compound, symmetry, system, theory, remark, electronic DOS in a window of about ±0.2 eV centered on the Fermi energy [states/eV per atom], strain energy per atom [meV atom⁻¹], mean in-plane stress σ∥ (positive = tensile) [GPa]
Pb₇Bi₂, "P3̄1m, trigonal", "under biaxial strain of -2.4% in the (0001) plane, other dimensions fixed", GGA-PBEsol, "doubtful: the k-mesh, or the interpolation on it, may be too coarse", 0.620, 12.63, -2.882